DFT results

| crystal | space group | case | theory | remark | result |
|---|---|---|---|---|---|
| SiC | F-43m | in biaxial tension in (100), equal strains in the plane, free along its normal | r2SCAN meta-GGA | - | average biaxial true stress at 24% equibiaxial strain 53.9 GPa; average biaxial true stress at 26% equibiaxial strain 54.8 GPa; average biaxial true stress at 28% equibiaxial strain 55.2 GPa; average biaxial true stress at 30% equibiaxial strain 55.2 GPa; average biaxial true stress at 32% equibiaxial strain 40.4 GPa |
| zinc blende gallium monoarsenide | - | O–Ga defect pair (O_As–Ga_As), charge 0, spin 1/2, about C1 symmetry, nucleus: Ga with 3 As at 2.46 to 2.50 Å and 1 Ga at 2.49 Å, 2.49 Å from the atom with the most spin | HSE06 hybrid DFT | the isotropic part lacks core polarization | smallest-magnitude principal value of the ⁶⁹Ga hyperfine tensor 268 MHz; ⁶⁹Ga principal hyperfine coupling constant (second largest in magnitude) 274 MHz; largest-magnitude principal value of the ⁶⁹Ga hyperfine tensor 345 MHz |
| reaction Hf(N(CH3)2)2(NH3)(Cp)* → Hf(HN(CH3)2)(N(CH3)2)(NH2)(Cp)* on Hf/N-terminated HfN(100) | - | - | harmonic transition-state theory on optB88-vdW//rev-vdW-DF2 | the same calculation in rev-vdW-DF2 missed its lab check on barriers; a much lower path may exist; further bonds break past the saddle | log10(k_1/s⁻¹), forward step, T = 200 °C 0.3; log10(k_1/s⁻¹), forward step, T = 300 °C 2.5; log10(k_1/s⁻¹), forward step, T = 400 °C 4.1; log10 k_r (s⁻¹) for the reverse reaction at 300 °C -3.3 |
| A-lanthanum(III) oxide | - | interstitial Pd diffusion, path: the lowest for long-range travel within one plane, charge 0 | DFT (PBEsol) | a rival form or path lies close; not checked against measurements | pressure derivative of the migration barrier, dE_m/dP -3.9 Å³; ∂E_m/∂ε_biax in the (001) plane, tensile strain positive 20 meV/%; lowest (signed) strain coefficient of the migration energy among orientations, under uniaxial tension along [100] -13 meV/%; largest (most positive) strain coefficient of the migration energy among orientations, under uniaxial tension along [100] 39 meV/% |
| pristine Cu(111) | - | band of the C-C stretch of CH bonded to two C and Ru (the higher in wavenumber of 2 such; 2 modes per cell) at the reacting site after the step RuCp2 → Ru(C5H5)* + C5H5*, 0.9 nm² supercell | DFT (PBEsol) | the product may have lower forms | mean internuclear distance r of the bonds taking part in the stretch 1.435 Å |
| HCl-mediated splitting of the Hf–O bond in the HfF₃-OSi(OH)₃ cluster model of hafnium silicate in aqueous media | - | 3 additional explicit water molecules, 1 M preassociated etchant, incoming ligand binds to the metal first | LC-ωPBE-D3(BJ)/SMD//B3LYP-D4 | this method missed its lab check; the change with temperature is unreliable; the metal has fewer neighbors than in many solids, so may react far more easily than its film; the metal may hold too few waters; ωB97M-V's barriers on metals are below measured ones; forms with a further bridge, which can be much lower, were left out | lg(k/s⁻¹) per bond from Eyring theory at 80 °C and c(preassociated etchant) = 1 mol/L 6.5 |
| fluorinated monoclinic HfO₂(-111) surface (18.3 F/nm²) | - | C atom (bonded to O and Co; C-O 1.14 Å, C-Co 1.73 Å) of intact adsorbed CoCp(CO)2, coverage 0.76 × 10¹⁴ cm⁻² | r2SCAN+rVV10 | the surface is metastable, as it has a lower form; a bond of the surface opens | height above the topmost non-hydrogen atom of the adsorbate-free surface 2.6 Å |
| zinc-blende GaP | F-43m | Zr on Ga's site, in its lowest form at each charge | HSE06 hybrid DFT | not checked against measurements | lowest eigenvalue of the elastic dipole tensor in charge state 0 (positive for lattice expansion) 6.1 eV; middle principal value of the elastic dipole tensor P_ij at q = 0 (positive = expands the crystal) 6.1 eV; largest principal value of the elastic dipole tensor in charge state 0 (positive for lattice expansion) 8.8 eV |
| α-cristobalite SiO₂(101) surface with 4.9 single silanol groups per nm² | - | Br atom (in BBr2; bonded to B; one of 2 alike) of the adsorbed product of the step O-H* + BBr3 → O-BBr2* + HBr, coverage 0.61 × 10¹⁴ cm⁻² | r2SCAN on r2SCAN+rVV10 geometries | the product may have lower forms | initial-state Bader charge of Br (no core hole) -0.58 e; QTAIM charge of Br in the presence of the core hole, including the hole's charge 0.12 e; number of electrons gained by the adsorbate on core-hole formation from Bader analysis, which overestimates the charge transfer 0.13; initial-state Br 3d5/2 CLS range over like atoms (max − min) 0.13 eV |
| Ta at the Σ7 (321)[-111] symmetric tilt grain boundary in fcc Ir | - | 1.21 solute atoms per nm² | RPBE | the same calculation in r2SCAN missed its lab check | strongest-binding-site segregation energy, relative to the most stable site in bulk Ir (negative if bound) -0.16 eV |
| gas-phase dissociative electron attachment e⁻ + La(NH2)(OiPr)2 → La(NH2)(OiPr)⁻ + OiPr | - | - | r2SCAN-D4//ωB97X-D3(BJ) | not checked against measurements | 0 K thermochemical threshold energy 4.06 eV |
| planar-constrained layered hexagonal phase of Al₀.₇₅Sc₀.₂₅N with 2.08% of the cations replaced by Hf and 2.08% of the anions by C | - | zero stress, one Al₃₅Sc₁₂HfCN₄₇ special quasirandom structure (SQS) | DFT (PBEsol) | not checked against measurements | total energy difference with respect to the wurtzite phase 67.7 meV per formula unit |
| wurtzite gallium mononitride | - | Sc–Mn defect pair (Sc_Ga–Mn_Ga), charge -1, spin 5/2, about Cs symmetry, nucleus: Sc with 4 N at 2.02 to 2.07 Å, part of the defect, 3.2 Å from the atom with the most spin | PBEsol on HSE06 geometries | - | atomic spin population (Voronoi partitioning) 0.038 electrons |
| zinc blende SiGe | - | S dopant on a Si site (S_Si), an ordered alloy, charge +1, spin 1/2, about Td symmetry, nucleus: Ge with 4 Si at 2.40 to 2.41 Å, 3.83 Å from the atom with the most spin, mean of 12 alike | DD-PBE0 on HSE06 geometries | - | atomic spin population (Voronoi partitioning) 0.010 electrons |
| monoclinic ZrO2 | P21/c | F on O's site next to N on O's site, charge -1, spin 1/2, on the O site with 4 Zr at a mean 2.21 Å and the O site with 3 Zr at a mean 2.09 Å, about C1 symmetry, nucleus: Zr with 6 O at 2.10 to 2.30 Å and 1 F at 2.18 Å, with the most spin | PBEsol on HSE06 geometries | - | atomic spin population (Voronoi partitioning) 0.237 electrons |
| [Zr(OH)₄(H₂O)₂](aq) + C₃H₇NO₃ ⇌ [Zr(C₃H₆NO₃)(OH)₃(H₂O)](aq) + 2 H₂O | - | ligand, in any protonation state: L-serinate | r2SCAN-D4/SMD//B3LYP-D4 with no outer waters | not checked against measurements, and ωB97M-V/SMD's mean absolute error on binding constants is 9.3 log units | base-10 logarithm of the equilibrium constant at 25 °C 5.6 |